Relaxed structures from a DFT study of these cases:
- an O vacancy with 2 N in place of 2 O beside it near the interface of orthorhombic HfO2(100) on amorphous SiO2
- an O vacancy near the interface of orthorhombic HfO2(100) on amorphous SiO2

They can include metastable forms and reference structures, such as a clean host or a free molecule. Learned potentials proposed many of the starting structures, and made any amorphous part.

A periodic cell (Hf50N2O171Si37, charge -2), relaxed in r2SCAN:
260
Lattice="11.2608 0 0 0.0512 11.2991 0 0 0 25.829" pbc="T T T"
O 9.636 7.995 0.014
O 11.164 10.232 0.022
O 6.707 1.082 0.132
O 2.861 6.028 0.169
O 4.92 7.655 0.221
O 9.271 1.91 0.284
O 0.33 6.778 0.328
O 7.228 8.857 0.275
O 4.854 4.151 0.409
O 2.442 10.934 0.384
Hf 2.401 1.85 0.946
Hf 9.071 4.124 0.95
Hf 1.083 4.967 0.965
Hf 3.542 9.326 1.124
Hf 11.255 8.593 1.191
Hf 5.874 2.801 1.35
Hf 4.618 5.882 1.29
Hf 6.814 10.705 1.266
Hf 10.428 0.623 1.434
Hf 8.196 7.394 1.413
O 8.763 10.711 1.734
O 4.228 1.594 1.767
O 10.866 3.68 1.824
O 6.558 6.19 1.859
O 1.852 8.427 1.893
O 0.96 1.091 2.437
O 7.678 3.321 2.404
O 2.022 3.401 2.409
O 5.329 10.053 2.407
O 8.866 5.594 2.555
O 4.154 7.885 2.644
O 9.902 7.906 2.553
O 6.468 1.021 2.714
O 3.222 5.569 2.655
O 10.997 10.203 2.675
O 0.728 6.096 2.927
O 5.3 3.995 3.014
O 7.491 8.635 2.994
O 3.028 10.668 3.006
O 9.771 1.619 3.103
Hf 4.61 0.513 3.613
Hf 0.274 2.84 3.61
Hf 7.047 5.099 3.64
Hf 2.428 7.302 3.624
Hf 9.254 9.66 3.728
Hf 7.93 1.81 4.021
Hf 3.431 4.059 4.011
Hf 10.28 6.281 4.013
Hf 5.64 8.563 3.974
Hf 1.27 10.836 3.988
O 3.492 1.961 4.435
O 10.298 4.216 4.487
O 5.806 6.497 4.451
O 1.246 8.748 4.487
O 8.072 11.051 4.517
O 0.512 1.284 5.003
O 7.275 3.556 5.034
O 9.534 8.078 5.038
O 5.048 10.323 5.026
O 2.752 5.804 5.096
O 1.673 3.538 5.168
O 8.446 5.805 5.174
O 3.921 8.056 5.225
O 6.165 1.287 5.292
O 10.694 10.332 5.276
O 9.133 2.009 5.74
O 4.658 4.236 5.702
O 0.194 6.515 5.696
O 6.917 8.788 5.677
O 2.464 11.037 5.705
Hf 2.296 1.798 6.27
Hf 9.077 4.071 6.278
Hf 4.571 6.331 6.267
Hf 0.085 8.598 6.281
Hf 6.839 10.855 6.294
Hf 10.316 0.623 6.644
Hf 1.385 5.109 6.635
Hf 8.106 7.402 6.587
Hf 3.646 9.65 6.626
Hf 5.828 2.856 6.657
O 10.914 3.955 7.114
O 6.418 6.188 7.069
O 1.923 8.52 7.119
O 4.12 1.694 7.159
O 8.65 10.751 7.153
O 0.846 1.124 7.573
O 3.172 5.634 7.649
O 9.896 7.907 7.597
O 7.618 3.418 7.679
O 5.417 10.191 7.669
O 2.015 3.367 7.826
O 8.768 5.656 7.783
O 4.296 7.929 7.792
O 6.491 1.146 7.94
O 10.982 10.181 7.899
O 0.801 6.219 8.305
O 7.533 8.508 8.302
O 9.724 1.742 8.377
O 5.256 3.924 8.394
O 3.071 10.735 8.379
Hf 0.208 2.857 8.892
Hf 6.952 5.196 8.886
Hf 2.532 7.384 8.856
Hf 9.205 9.675 8.931
Hf 4.717 0.634 8.997
Hf 10.217 6.369 9.154
Hf 1.241 10.734 9.248
Hf 7.887 1.942 9.321
Hf 3.435 3.972 9.324
Hf 5.699 8.685 9.267
O 5.724 6.58 9.637
O 10.252 4.303 9.743
O 1.224 8.669 9.66
O 3.497 1.946 9.914
O 8.272 11.227 9.89
O 0.534 1.197 10.087
O 2.746 5.785 10.206
O 9.62 8.091 10.152
O 8.402 5.951 10.334
O 5.1 10.419 10.316
O 1.563 3.498 10.432
O 7.26 3.727 10.385
O 3.934 8.156 10.406
O 6.179 1.442 10.6
O 10.77 10.233 10.6
O 7.053 8.982 10.858
O 4.627 4.272 11.028
O 0.04 6.463 10.993
O 9.078 2.228 11.068
O 2.297 10.826 11.082
Hf 4.446 6.386 11.394
Hf 9.038 4.285 11.467
Hf 10.034 0.552 11.611
Hf 2.087 1.59 11.597
Hf 0.253 8.458 11.553
Hf 8.232 7.559 11.737
Hf 6.835 10.964 11.674
Hf 1.316 5.102 11.829
O 6.369 6.314 12.101
Hf 5.915 3.095 12.159
O 2.076 8.217 12.166
Hf 3.521 9.572 12.171
O 10.793 3.913 12.427
O 8.564 11.084 12.553
N 0.288 1.258 12.721
O 9.812 8.336 12.706
O 3.631 1.026 12.814
O 3.058 5.81 12.782
O 8.809 5.853 12.934
O 6.207 1.318 13.134
N 1.934 3.31 13.065
O 4.653 7.766 13.071
O 5.326 10.39 13.088
O 7.521 3.857 13.236
Si 0.321 2.798 13.365
O 7.293 8.284 13.422
Si 6.121 7.228 13.488
O 4.614 3.484 13.63
O 0.797 5.93 13.62
Si 4.88 0.558 13.737
O 0.385 9.073 13.972
O 2.852 9.979 14.031
Si 7.881 5.228 14.139
Si 2.259 6.174 14.224
Si 3.12 3.566 14.268
Si 10.206 8.123 14.388
O 6.516 6.062 14.579
Si 1.799 9.058 14.813
O 11.014 2.908 14.856
O 2.427 7.559 15.002
O 2.856 4.954 15.11
O 9.222 9.302 15.162
O 4.789 0.764 15.362
O 2.845 2.415 15.414
O 8.717 5.15 15.521
O 0.355 0.465 15.904
Si 11.01 1.931 16.121
Si 4.077 1.909 16.302
O 1.48 9.509 16.364
O 9.455 1.71 16.53
O 4.995 3.244 16.542
Si 9.101 9.033 16.732
Si 9.394 5.885 16.821
Si 0.463 10.578 17.007
O 9.416 7.478 17.078
O 10.787 5.114 17.155
O 0.538 2.703 17.312
O 7.431 3.131 17.293
O 7.627 9.335 17.424
O 10.272 9.949 17.42
Si 5.982 3.638 17.748
O 3.659 1.435 17.819
Si 8.644 2.231 17.812
Si 11.029 3.849 18.145
O 8.541 5.439 18.131
O 6.003 5.2 18.206
O 0.977 11.261 18.406
O 8.023 0.977 18.617
O 9.683 3.104 18.714
Si 7.019 8.979 18.893
O 5.538 2.763 19.04
Si 7.287 5.844 19.006
O 7.29 7.431 19.225
O 5.41 9.095 19.208
Si 4.22 1.868 19.29
O 0.667 4.287 19.395
O 1.255 6.889 19.688
Si 8.444 0.131 19.919
O 7.774 9.983 19.931
Si 0.359 10.941 19.864
O 10.028 0.019 19.991
O 0.506 9.355 20.026
O 4.66 0.547 20.097
O 3.269 2.684 20.353
Si 1.157 5.429 20.382
O 3.042 8.734 20.432
O 7.431 5.166 20.465
Si 1.502 8.235 20.555
Si 4.648 8.803 20.621
O 2.637 5.128 20.927
O 1.043 0.434 21.063
O 8.02 0.973 21.214
O 5.075 4.352 21.21
O 5.175 7.449 21.345
Si 3.558 3.911 21.407
Si 4.676 0.216 21.685
Si 6.562 4.655 21.713
O 0.177 5.517 21.674
O 5.031 9.94 21.717
O 1.017 7.959 22.083
O 7.24 3.31 22.273
O 3.269 0.499 22.367
Si 7.255 1.71 22.389
Si 1.686 0.68 22.51
O 5.76 1.109 22.482
Si 0.427 6.634 22.824
O 6.449 5.782 22.876
Si 5.432 7.044 22.896
O 3.356 3.677 23.004
O 1.365 2.153 23.111
O 4.045 6.723 23.636
O 1.234 10.902 23.629
O 10.324 6.778 23.668
O 6.149 8.247 23.736
O 8.087 1.413 23.752
O 1.588 6.236 23.855
Si 2.488 2.854 24.103
Si 2.792 6.981 24.664
O 3.295 1.741 24.93
Si 7.903 1.929 25.248
O 2.621 8.507 25.16
Si 5.85 8.697 25.243
Si 1.148 11.078 25.221
Si 10.132 6.445 25.259
O 1.862 3.589 25.463
O 10.63 4.796 25.499
O 7.411 3.429 25.599
O 5.181 10.122 25.627
O 0.583 1.245 25.74
O 8.588 5.899 25.795

A periodic cell (Hf50N2O171Si37, charge +2, net moment 2 μB), relaxed in r2SCAN:
260
Lattice="11.2608 0 0 0.0512 11.2991 0 0 0 25.829" pbc="T T T"
O 11.152 10.232 0.023
O 6.695 1.072 0.149
O 2.842 6.018 0.16
O 4.921 7.656 0.199
O 9.26 1.895 0.308
O 0.311 6.749 0.314
O 7.223 8.839 0.255
O 4.833 4.117 0.434
O 2.437 10.915 0.377
Hf 2.412 1.832 0.913
Hf 9.069 4.1 0.927
Hf 1.069 4.935 0.906
Hf 3.532 9.282 1.043
Hf 4.608 5.879 1.237
Hf 11.241 8.57 1.153
Hf 6.801 10.677 1.239
Hf 5.877 2.772 1.346
Hf 10.428 0.6 1.419
Hf 8.187 7.372 1.373
O 8.756 10.686 1.748
O 4.225 1.567 1.778
O 10.861 3.67 1.831
O 6.544 6.162 1.856
O 1.839 8.411 1.878
O 7.682 3.3 2.415
O 2.026 3.385 2.413
O 5.318 10.046 2.393
O 0.95 1.076 2.453
O 9.891 7.886 2.528
O 8.859 5.572 2.551
O 4.152 7.876 2.616
O 6.478 0.992 2.726
O 3.262 5.558 2.656
O 10.998 10.175 2.674
O 0.735 6.083 2.936
O 7.481 8.611 2.988
O 3.014 10.652 3.039
O 9.775 1.592 3.125
O 5.31 3.925 3.059
Hf 4.594 0.494 3.577
Hf 0.273 2.817 3.579
Hf 7.034 5.072 3.602
Hf 2.415 7.284 3.566
Hf 9.238 9.641 3.68
Hf 5.626 8.547 3.923
Hf 7.932 1.785 3.996
Hf 3.425 4.031 3.971
Hf 10.27 6.261 3.967
Hf 1.258 10.819 3.966
O 3.471 1.929 4.458
O 10.295 4.192 4.502
O 5.801 6.478 4.455
O 1.24 8.722 4.492
O 8.084 11.029 4.546
O 0.504 1.27 5.043
O 7.284 3.534 5.049
O 9.537 8.054 5.019
O 5.047 10.301 5.015
O 2.74 5.784 5.088
O 1.663 3.52 5.179
O 8.428 5.789 5.164
O 3.919 8.035 5.212
O 6.16 1.269 5.301
O 10.669 10.316 5.287
O 4.654 4.217 5.711
O 0.154 6.48 5.718
O 6.917 8.773 5.675
O 2.434 11.015 5.737
O 9.124 1.982 5.787
Hf 2.286 1.776 6.233
Hf 9.077 4.051 6.226
Hf 4.572 6.3 6.203
Hf 0.079 8.565 6.233
Hf 6.838 10.826 6.245
Hf 8.099 7.381 6.524
Hf 10.322 0.594 6.62
Hf 5.853 2.849 6.603
Hf 1.375 5.093 6.588
Hf 3.636 9.615 6.56
O 4.127 1.69 7.146
O 10.898 3.925 7.147
O 6.405 6.184 7.079
O 1.915 8.475 7.109
O 8.629 10.759 7.226
O 0.839 1.105 7.641
O 3.164 5.612 7.643
O 9.862 7.914 7.602
O 5.397 10.172 7.643
O 7.628 3.398 7.704
O 2.004 3.355 7.838
O 8.757 5.633 7.764
O 4.286 7.91 7.798
O 6.519 1.115 7.947
O 10.993 10.153 7.892
O 0.784 6.198 8.33
O 7.514 8.493 8.311
O 5.27 3.913 8.391
O 3.068 10.713 8.375
O 9.732 1.684 8.496
Hf 6.937 5.184 8.84
Hf 2.526 7.37 8.802
Hf 4.704 0.625 8.864
Hf 0.193 2.866 8.866
Hf 9.194 9.655 8.884
Hf 10.175 6.318 9.085
Hf 3.445 4.017 9.227
Hf 5.686 8.628 9.203
Hf 1.238 10.767 9.183
Hf 7.862 1.956 9.31
O 5.685 6.553 9.644
O 1.27 8.706 9.65
O 3.502 1.948 9.834
O 10.232 4.266 9.771
O 9.606 8.052 10.137
O 8.33 11.219 10.149
O 0.54 1.224 10.192
O 2.743 5.782 10.185
O 8.371 5.937 10.333
O 5.145 10.408 10.264
O 7.229 3.712 10.389
O 6.105 1.422 10.54
O 1.615 3.484 10.476
O 3.892 8.137 10.479
O 10.76 10.248 10.517
O 7.059 8.983 10.842
O 4.591 4.253 11.041
O 11.258 6.432 11.005
O 2.412 10.909 11.086
O 8.963 2.207 11.19
Hf 4.467 6.356 11.391
Hf 0.161 8.429 11.362
Hf 10.114 0.626 11.467
Hf 2.307 1.604 11.47
Hf 8.987 4.293 11.479
Hf 6.645 10.939 11.494
Hf 1.316 5.107 11.717
Hf 8.217 7.55 11.728
Hf 5.895 3.077 12.129
O 6.382 6.405 12.108
Hf 3.437 9.473 12.213
O 1.83 8.317 12.288
O 10.81 3.872 12.366
N 0.438 1.399 12.681
O 2.93 5.965 12.717
O 9.8 8.486 12.71
O 3.785 1.349 12.799
O 8.836 5.894 12.945
O 5.188 10.458 13.004
O 9.419 10.979 13.029
O 6.345 1.244 13.075
O 4.617 7.777 13.127
O 7.492 3.91 13.17
N 1.945 3.515 13.252
Si 0.333 2.946 13.448
O 7.271 8.394 13.381
Si 6.122 7.307 13.51
Si 4.949 0.632 13.725
O 4.714 3.638 13.661
O 0.773 5.608 13.728
Si 9.872 9.658 13.877
O 2.772 10.044 14.016
Si 7.868 5.242 14.123
Si 2.21 6.211 14.217
O 0.195 9.545 14.214
Si 3.276 3.716 14.395
O 6.562 6.145 14.58
O 10.903 2.799 14.851
O 2.069 7.635 14.897
Si 1.681 9.217 14.858
O 3.033 5.156 15.126
O 8.947 9.558 15.172
O 4.834 0.834 15.328
O 2.929 2.525 15.445
O 8.735 5.046 15.457
O 0.286 0.425 15.923
Si 10.942 1.883 16.182
Si 4.151 1.959 16.339
O 9.601 7.39 16.407
O 1.605 9.591 16.434
O 5.067 3.297 16.536
O 9.403 1.681 16.604
Si 9.411 5.819 16.734
Si 9.133 8.926 16.656
O 10.786 5.054 17.094
Si 0.485 10.561 17.063
O 0.532 2.678 17.295
O 7.483 3.259 17.337
O 10.344 9.768 17.334
O 7.727 9.037 17.475
O 3.714 1.457 17.817
Si 6.014 3.72 17.781
Si 8.622 2.28 17.882
Si 11.058 3.841 18.149
O 8.58 5.708 18.091
O 6.049 5.284 18.217
O 0.935 11.283 18.436
O 7.936 1.06 18.669
O 9.697 3.155 18.736
O 5.55 2.823 19.037
Si 7.034 8.905 18.961
Si 7.329 5.874 19.069
O 5.412 9.024 19.169
Si 4.258 1.896 19.309
O 0.737 4.306 19.341
O 7.324 7.417 19.492
O 1.254 6.902 19.662
O 9.976 0.023 19.893
Si 8.395 0.16 19.928
O 7.727 10.021 19.896
Si 0.308 10.944 19.896
O 0.461 9.358 20.035
O 4.721 0.575 20.09
O 3.284 2.698 20.348
O 7.504 5.023 20.425
Si 1.187 5.443 20.361
O 3.012 8.774 20.382
Si 1.488 8.246 20.541
Si 4.619 8.783 20.585
O 2.66 5.149 20.925
O 0.962 0.452 21.088
O 5.099 4.363 21.196
O 8.033 0.957 21.258
O 5.09 7.421 21.328
Si 3.581 3.93 21.4
O 0.181 5.505 21.634
Si 4.683 0.196 21.671
Si 6.596 4.622 21.702
O 5.034 9.92 21.667
O 1.028 7.944 22.072
O 3.252 0.471 22.31
O 7.219 3.281 22.326
Si 7.242 1.681 22.423
Si 1.678 0.672 22.503
O 5.753 1.066 22.512
O 6.495 5.801 22.812
Si 0.423 6.614 22.792
Si 5.428 7.02 22.858
O 3.381 3.676 22.997
O 1.382 2.143 23.117
O 10.321 6.747 23.642
O 1.238 10.891 23.627
O 4.071 6.664 23.652
O 6.135 8.238 23.695
O 8.088 1.373 23.777
O 1.578 6.205 23.835
Si 2.515 2.844 24.08
Si 2.789 6.944 24.625
O 3.314 1.732 24.926
O 2.618 8.474 25.134
Si 10.121 6.419 25.224
Si 5.854 8.689 25.197
Si 1.14 11.07 25.209
Si 7.896 1.907 25.255
O 1.874 3.569 25.45
O 10.618 4.762 25.479
O 7.4 3.408 25.614
O 5.184 10.11 25.605
O 0.584 1.236 25.751
O 8.581 5.875 25.785
O 9.626 7.974 25.814

A periodic cell (Hf50N2O171Si37), relaxed in r2SCAN:
260
Lattice="11.2608 0 0 0.0512 11.2991 0 0 0 25.829" pbc="T T T"
O 9.632 7.967 0.003
O 11.164 10.213 0.025
O 6.706 1.054 0.141
O 2.852 6.008 0.163
O 4.923 7.641 0.215
O 9.27 1.874 0.28
O 0.323 6.747 0.321
O 7.226 8.831 0.262
O 4.85 4.117 0.42
O 2.445 10.911 0.384
Hf 2.409 1.824 0.93
Hf 9.071 4.09 0.933
Hf 1.078 4.934 0.939
Hf 3.539 9.292 1.097
Hf 11.249 8.563 1.177
Hf 5.879 2.765 1.346
Hf 4.614 5.863 1.262
Hf 6.811 10.671 1.259
Hf 10.429 0.593 1.427
Hf 8.191 7.364 1.394
O 8.763 10.677 1.745
O 4.23 1.559 1.773
O 10.863 3.651 1.823
O 6.551 6.159 1.859
O 1.846 8.4 1.888
O 0.957 1.063 2.445
O 7.682 3.288 2.405
O 2.024 3.373 2.408
O 5.326 10.027 2.405
O 9.896 7.875 2.543
O 3.239 5.542 2.65
O 8.862 5.562 2.55
O 4.152 7.86 2.638
O 6.475 0.985 2.724
O 10.998 10.169 2.68
O 0.73 6.069 2.93
O 5.307 3.94 3.034
O 7.487 8.605 2.992
O 3.023 10.638 3.021
O 9.773 1.584 3.113
Hf 4.604 0.482 3.598
Hf 0.273 2.807 3.594
Hf 7.041 5.062 3.619
Hf 2.419 7.271 3.598
Hf 9.248 9.628 3.71
Hf 7.934 1.773 4.013
Hf 3.429 4.025 3.988
Hf 10.271 6.249 3.991
Hf 5.635 8.532 3.954
Hf 1.267 10.806 3.981
O 3.484 1.926 4.443
O 10.292 4.181 4.493
O 5.806 6.464 4.455
O 1.245 8.714 4.492
O 8.082 11.017 4.541
O 0.511 1.254 5.021
O 7.28 3.521 5.04
O 9.534 8.044 5.031
O 5.05 10.29 5.023
O 2.747 5.771 5.087
O 1.666 3.508 5.164
O 8.435 5.776 5.17
O 3.926 8.021 5.228
O 6.168 1.254 5.303
O 10.684 10.3 5.293
O 4.657 4.202 5.705
O 0.174 6.479 5.701
O 6.919 8.759 5.681
O 2.455 11.004 5.721
O 9.132 1.97 5.769
Hf 2.293 1.768 6.248
Hf 4.576 6.288 6.236
Hf 9.069 4.036 6.252
Hf 0.083 8.558 6.266
Hf 6.838 10.818 6.281
Hf 10.323 0.583 6.643
Hf 5.841 2.826 6.635
Hf 1.378 5.08 6.603
Hf 8.099 7.369 6.561
Hf 3.645 9.609 6.596
O 4.13 1.659 7.145
O 10.899 3.925 7.128
O 6.407 6.168 7.085
O 1.922 8.474 7.113
O 8.64 10.731 7.208
O 0.85 1.092 7.6
O 3.163 5.604 7.641
O 9.876 7.885 7.602
O 7.622 3.376 7.694
O 5.41 10.153 7.658
O 2.01 3.344 7.809
O 8.743 5.615 7.771
O 4.291 7.895 7.809
O 10.998 10.147 7.915
O 6.505 1.107 7.958
O 0.785 6.187 8.306
O 7.524 8.483 8.315
O 9.728 1.671 8.449
O 5.256 3.902 8.388
O 3.084 10.696 8.383
Hf 2.532 7.348 8.828
Hf 4.698 0.622 8.937
Hf 0.203 2.844 8.87
Hf 6.934 5.148 8.877
Hf 9.206 9.654 8.921
Hf 10.18 6.291 9.103
Hf 5.699 8.618 9.234
Hf 1.266 10.743 9.234
Hf 7.879 1.917 9.336
Hf 3.425 3.991 9.264
O 10.197 4.226 9.747
O 5.696 6.539 9.652
O 1.271 8.674 9.661
O 3.493 1.961 9.835
O 0.565 1.194 10.117
O 9.595 8.04 10.139
O 8.281 11.177 10.059
O 2.741 5.774 10.199
O 8.375 5.901 10.347
O 5.175 10.387 10.294
O 1.566 3.493 10.419
O 7.237 3.664 10.388
O 3.899 8.13 10.474
O 6.118 1.385 10.563
O 10.791 10.221 10.575
O 11.257 6.408 10.937
O 7.068 8.949 10.863
O 4.594 4.251 11.037
O 2.447 10.924 11.09
O 9.009 2.152 11.181
Hf 4.446 6.352 11.415
Hf 0.173 8.378 11.399
Hf 8.997 4.236 11.499
Hf 6.73 10.928 11.526
Hf 10.248 0.642 11.563
Hf 2.217 1.684 11.569
Hf 8.222 7.507 11.734
Hf 1.293 5.096 11.806
O 6.372 6.389 12.115
Hf 5.794 3.032 12.189
Hf 3.458 9.524 12.19
O 1.864 8.356 12.284
O 10.798 3.868 12.405
N 0.46 1.29 12.719
O 4.001 1.446 12.668
O 2.938 5.968 12.745
O 9.807 8.408 12.731
O 9.254 10.88 12.936
O 8.81 5.852 12.952
O 5.219 10.457 13.022
O 6.46 1.212 13.116
N 1.994 3.401 13.064
O 4.628 7.789 13.125
O 7.449 3.877 13.189
Si 0.401 2.828 13.371
O 7.288 8.362 13.398
Si 6.118 7.295 13.511
O 0.661 5.957 13.576
Si 5.016 0.647 13.697
O 4.676 3.735 13.697
Si 9.826 9.639 13.831
O 2.76 10.126 13.987
Si 7.836 5.21 14.12
Si 2.099 6.303 14.184
O 0.162 9.579 14.179
Si 3.152 3.739 14.29
O 6.545 6.132 14.591
O 11.062 2.919 14.844
Si 1.67 9.281 14.814
O 2.136 7.721 14.914
O 2.784 5.132 15.084
O 8.94 9.564 15.164
O 4.838 0.889 15.298
O 2.9 2.557 15.402
O 8.709 5.046 15.469
O 0.241 0.476 15.924
Si 10.984 1.974 16.13
Si 4.126 2.018 16.282
O 9.595 7.402 16.423
O 1.571 9.655 16.402
O 9.417 1.837 16.51
O 5.048 3.344 16.541
Si 9.125 8.94 16.64
Si 9.396 5.827 16.724
Si 0.449 10.608 17.041
O 10.772 5.074 17.112
O 0.545 2.698 17.321
O 10.315 9.8 17.338
O 7.465 3.284 17.361
O 7.715 9.045 17.466
O 3.695 1.502 17.775
Si 8.642 2.317 17.832
Si 5.992 3.739 17.786
O 8.564 5.723 18.089
Si 11.057 3.857 18.154
O 6.03 5.3 18.246
O 0.838 0.013 18.434
O 8.017 1.034 18.578
O 9.694 3.167 18.741
Si 7.026 8.92 18.947
O 5.539 2.826 19.039
Si 7.322 5.892 19.072
O 5.401 9.023 19.159
Si 4.23 1.911 19.272
O 0.723 4.322 19.36
O 7.324 7.439 19.498
O 1.265 6.911 19.674
Si 8.391 0.183 19.895
O 7.696 10.056 19.878
Si 0.3 10.95 19.897
O 9.964 0 19.979
O 0.473 9.364 20.02
O 4.668 0.577 20.053
O 3.276 2.713 20.338
O 7.5 5.051 20.437
Si 1.186 5.453 20.375
O 3.015 8.787 20.402
Si 1.49 8.258 20.548
Si 4.623 8.798 20.585
O 2.659 5.156 20.937
O 0.971 0.448 21.088
O 7.979 1.04 21.178
O 5.096 4.371 21.208
O 5.095 7.442 21.337
Si 3.577 3.93 21.404
Si 4.669 0.217 21.639
O 0.183 5.523 21.648
O 5.052 9.947 21.647
Si 6.591 4.648 21.71
O 1.014 7.965 22.076
O 3.249 0.47 22.309
O 7.221 3.316 22.346
Si 7.226 1.713 22.398
Si 1.676 0.67 22.51
O 5.731 1.11 22.466
O 6.493 5.827 22.818
Si 0.426 6.632 22.808
Si 5.422 7.042 22.872
O 3.373 3.667 22.997
O 1.376 2.142 23.119
O 1.243 10.886 23.631
O 8.065 1.366 23.747
O 4.067 6.673 23.653
O 10.324 6.755 23.657
O 6.121 8.259 23.709
O 1.589 6.226 23.837
Si 2.509 2.84 24.093
Si 2.796 6.954 24.648
O 3.31 1.723 24.925
Si 7.9 1.892 25.24
Si 10.128 6.416 25.243
O 2.628 8.481 25.151
Si 5.847 8.685 25.224
Si 1.149 11.057 25.219
O 1.874 3.567 25.458
O 10.627 4.764 25.488
O 7.41 3.394 25.599
O 5.181 10.105 25.629
O 0.588 1.224 25.747
O 8.586 5.869 25.789
